Task: estimate the PBEsol ΔSCF on r²SCAN+rVV10 geometries result for a surface Al atom (bonded to 3 N, and to C of the adsorbate; 1.7 Å below the adsorbate-free surface's top heavy atom) beside reacted AlMe2Cl (split into C2H6Al (on Al and F) and Cl (on Al)) on AlN(0001) with 75% F coverage relative to the top-layer Al sites (areal coverage of 1.00 per square nanometer) (remark: its lab check passed, but had no case like this; the slab has an unscreened polarization field; the slab's own field lowers the top's lines by roughly 0.55 eV against the substrate's; other products may be lower).
Answer: core-level Al 2p3/2 binding-energy shift (relative to the substrate's own line) 0.03 eV

Task: estimate the RPBE ΔSCF on r²SCAN+rVV10 geometries result for an Al atom (in CH3AlCl; bonded to C and Cl, and to Ni and Si of the surface) of reacted AlMe2Cl (split into CH3AlCl (on Ni and Si) and CH3 (on Si)) on bare (010) surface of NiSi (space group Pnma, b < a and b < c) (areal coverage of 0.89 per square nanometer) (remark: not checked against measurements; the thin slab distorts; the surface is metastable, as it has a lower form; other products may be lower).
Answer: core-level Al 2p3/2 binding-energy shift (relative to Al bonded to 2 C and Cl in gaseous AlMe2Cl, after adding the adsorbate-free surface's work function) -2.93 eV

Q: What does RPBE ΔSCF on r²SCAN+rVV10 geometries give for a surface Al atom (bonded to 6 Ru and 2 Al, and to O of the adsorbate; level with the adsorbate-free surface's top heavy atom; one of 2 alike) beside reacted RuO4 (split into O2Ru (on Al and Ru) and 2 × O (on Al and Ru)) on pristine RuAl(110) (areal coverage of 1.00 per square nanometer) (remark: its lab check passed, but had no case like this; other products may be lower)?
A: The core-level Al 2p3/2 binding-energy shift (relative to the substrate's own line) is 0.35 eV.

Task: estimate the PBEsol ΔSCF on r²SCAN+rVV10 geometries result for a surface Al atom (bonded to 5 O; 1.4 Å below the adsorbate-free surface's top heavy atom) beside intact adsorbed MoOCl4 on hydroxylated α-Al2O3(0001), with 15.3 bridging OH per nm² (coverage 0.73 per nm²) (remark: its lab check passed, but had no case like this; a bond of the surface opens).
Answer: core-level Al 2p3/2 binding-energy shift (relative to the substrate's own line) 0.43 eV

Q: What does r²SCAN ΔSCF on r²SCAN+rVV10 geometries give for a surface Al atom (bonded to 6 Ni and 4 Al, and to I of the adsorbate; 0.1 Å below the adsorbate-free surface's top heavy atom) beside reacted HI (split into I (on Al and Ni) and H (on Ni)) on pristine NiAl(110) (areal coverage of 1.08 per square nanometer) (remark: its lab check passed, but had no case like this; other products may be lower)?
A: The core-level Al 2p3/2 binding-energy shift (relative to the substrate's own line) is 0.58 eV, the initial-state part of the Al 2p3/2 shift (relative to the substrate's own line) is 0.71 eV and the final-state (screening) part of the Al 2p3/2 shift (relative to the substrate's own line) is -0.13 eV.

Task: estimate the PBEsol ΔSCF on r²SCAN+rVV10 geometries result for an Al atom (bonded to 3 Cl, and to O of the surface) of intact adsorbed AlCl3 on Mo(110) with one threefold-site O atom per two top-layer Mo atoms (2×1 periodicity) (areal coverage of 0.89 per square nanometer) (remark: not checked against measurements; at best metastable, as a reacted form is lower).
Answer: core-level Al 2p3/2 binding-energy shift (relative to Al bonded to 3 Cl in gaseous AlCl3, after adding the adsorbate-free surface's work function) -2.43 eV

Task: estimate the r²SCAN ΔSCF on r²SCAN+rVV10 geometries result for an Al atom (bonded to 2 C and Cl, and to O of the surface) of intact adsorbed AlMe2Cl on amorphous SiO$_{2}$ surface with OH at an areal density of 4.1 nm⁻² (areal coverage of 0.69 per square nanometer) (remark: not checked against measurements; one small patch, and a learned potential made the glass; the surface is metastable, as it has a lower form).
Answer: core-level Al 2p3/2 binding-energy shift (relative to Al bonded to 2 C and Cl in gaseous AlMe2Cl) -1.60 eV, initial-state part of the Al 2p3/2 shift (relative to Al bonded to 2 C and Cl in gaseous AlMe2Cl) -0.87 eV and final-state (screening) part of the Al 2p3/2 shift (relative to Al bonded to 2 C and Cl in gaseous AlMe2Cl) -0.73 eV

Q: What does PBEsol ΔSCF on r²SCAN+rVV10 geometries give for an Al atom (bonded to O and 2 C) of gaseous isopropoxodimethylaluminium (AlMe2(OiPr)) (isolated molecule) (remark: its lab check passed, but lacked some of these elements)?
A: The core-level Al 2p3/2 binding-energy shift (relative to Al bonded to 3 Cl in gaseous AlCl3) is -3.03 eV.

Q: What does RPBE ΔSCF on r²SCAN+rVV10 geometries give for an Al atom (bonded to 3 Cl, and to O of the surface) of intact adsorbed AlCl3 on Ru(0001), with a quarter layer of O in hcp hollows (2×2) (coverage 0.99 per nm²) (remark: not checked against measurements)?
A: The core-level Al 2p3/2 binding-energy shift (relative to Al bonded to 3 Cl in gaseous AlCl3, after adding the adsorbate-free surface's work function) is -3.03 eV.

Q: What does r²SCAN ΔSCF on r²SCAN+rVV10 geometries give for an Al atom (bonded to O and 2 C, and to N of the surface) of intact adsorbed AlMe2(OiPr) on pristine TiN(100) (areal coverage of 0.86 per square nanometer) (remark: not checked against measurements; the hole is probably overscreened in this small cell)?
A: The core-level Al 2p3/2 binding-energy shift (relative to Al bonded to O and 2 C in gaseous AlMe2(OiPr), after adding the adsorbate-free surface's work function) is -2.85 eV and the final-state (screening) part of the Al 2p3/2 shift (relative to Al bonded to O and 2 C in gaseous AlMe2(OiPr), after adding the adsorbate-free surface's work function) is -2.24 eV.

Q: What does HSE06 ΔSCF on r²SCAN+rVV10 geometries give for an Al atom (bonded to 2 O and 2 C; one of 2 alike) of gaseous isopropoxodimethylaluminium dimer ([AlMe2(OiPr)]2) (gas phase, single molecule) (remark: its lab check passed, but lacked some of these elements)?
A: The core-level Al 2p3/2 binding-energy shift (relative to Al bonded to 3 Cl in gaseous AlCl3) is -3.86 eV.

Q: What does RPBE ΔSCF on r²SCAN+rVV10 geometries give for an Al atom (bonded to C and 2 Cl) of gaseous dichloro(methyl)aluminium (AlMeCl2) (isolated molecule) (remark: its lab check passed, but lacked some of these elements)?
A: The core-level Al 2p3/2 binding-energy shift (relative to Al bonded to 3 Cl in gaseous AlCl3) is -1.03 eV.

Q: What does RPBE ΔSCF on r²SCAN+rVV10 geometries give for an Al atom (bonded to 3 Cl, and to Co of the surface) of intact adsorbed AlCl3 on bare CoSi2(111), ending in a Si-Co-Si trilayer (coverage 0.91 per nm²) (remark: not checked against measurements)?
A: The core-level Al 2p3/2 binding-energy shift (relative to Al bonded to 3 Cl in gaseous AlCl3, after adding the adsorbate-free surface's work function) is -3.25 eV.

Task: estimate the PBEsol ΔSCF on r²SCAN+rVV10 geometries result for an Al atom (bonded to 3 H and N) of gaseous (ethyldimethylamine)trihydridoaluminium (AlH3(NEtMe2)) (gas phase, single molecule) (remark: its lab check passed, but lacked some of these elements).
Answer: core-level Al 2p3/2 binding-energy shift (relative to Al bonded to 3 Cl in gaseous AlCl3) -4.05 eV

Q: What does HSE06 ΔSCF on r²SCAN+rVV10 geometries give for an Al atom (bonded to 3 C, and to O of the surface) of intact adsorbed AlMe3 on bare a-InGaZnO$_{4}$ (areal coverage of 0.86 per square nanometer) (remark: not checked against measurements; one small patch, and a learned potential made the glass; at best metastable, as a reacted form is lower)?
A: The core-level Al 2p3/2 binding-energy shift (relative to Al bonded to 3 C in gaseous AlMe3) is -0.55 eV.